With PET-MAD-S 1.6 (machine-learned potential), we obtain for a (11-20) slab of InGa3N2Sb2 (R3m, No. 160) (5.7 Å thin film) a surface formation energy of 0.31 J/m2.

With PET-MAD-S 1.6 (machine-learned potential), we obtain for SrCaMgAsSb (Cmc21) a lowest optical phonon frequency at Γ (imaginary shown as negative) of 61.44 cm-1.

Calculations on H_i^0 in FeCo6Ge (P-6m2, No. 187) (supercell size: 24 atoms, reference: pure elements) with r²SCAN+rVV10 (remark: doubtful: it includes the strain energy of another functional's geometry) yield an energy of formation of -0.10 eV.

Calculations on Al2S3 (I41md, No. 109) with HSE06 yield an E_form of -1.17 eV/atom. As measured, Al2S3 (P61) has a formation enthalpy of -724 kJ/mol, or -1.501 eV/atom (single crystal, 298 K).

With HSE06, we obtain for a (10-10) slab of Zr3Ir2RhAl3 (P-62m, No. 189) (18.3 Å thin film) (remark: doubtful: it includes the strain energy of another functional's geometry) a surface formation energy of 2.24 J/m2.

Calculations on a neutral Al vacancy (site 1 of 2) in HgAl2S4 (I-4) (35-atom cell, from the pure elements) with GAM (remark: doubtful: it includes the strain energy of another functional's geometry) yield an energy of formation of 5.57 eV.

Calculations on a (100) slab of NbVN2 (Imm2, No. 44) (7.1 Å thin film) with r2SCAN yield a work function of 4.04 eV.

With rev-vdW-DF2, we obtain for a (100) slab of HfPtPd2 (I4/mmm, No. 139) (5.9 Å thin film) (remark: doubtful: it includes the strain energy of another functional's geometry) a surface formation energy of 2.30 J/m2.

With PET-MAD-S 1.6 (machine-learned potential), we obtain for a neutral Mo vacancy (next to 2 S, 2 Se and 2 Te) in a sheet of Mo2SSe2Te (36-atom cell, from the pure elements) an energy of formation of 4.17 eV.

With HSE12, we obtain for the (100) surface of KNa2P (Pmmn) (9.8 Å film) an ionization potential (IP) of 3.42 eV.

With HSE03, we obtain for a (010) slab of Cd2ZnSeTe2 (Cm, No. 8) (4.4 Å thin film) an ionization potential (IP) of 5.92 eV.

Calculations on the (11-20) surface of Ba2BiI (R-3m) (12.6 Å film) with PBEsol yield an ionization potential (IP) of 3.28 eV.